Computed values

PBE+D3(BJ) predicts that selenium disulphide (SeS₂) [C2, #5] (under biaxial strain of +2% in the (010) plane, other dimensions fixed) has a mean distance to the closest neighbouring atom of 2.150 Å, a shortest bond length from Se to its first coordination sphere of 2.281 Å and a longest Se bond length in the first coordination shell of 2.420 Å. DFT-PBEsol predicts that Ca2OsH6 [Fm-3m] has a lattice constant a of 7.149 Å, a ρ of 5.026 g cm⁻³ and a mean distance to the closest neighbouring atom of 1.897 Å.